Computed values

stranskiite (CuZn2(AsO4)2); r²SCAN+U; bulk modulus B_0: 86 GPa